DFT results

Compound; Symmetry; Theory; Net magnetic moment [μB per atom]
FePd₂Se₂; #72; r2SCAN; 0.0
SrMnGe2O6; C2/c; r²SCAN+U; 0.0
Ca₅V₃O₁₂(O₂); #176; r2SCAN; 0.0
U₂OsC₂; #139; r2SCAN; 0.0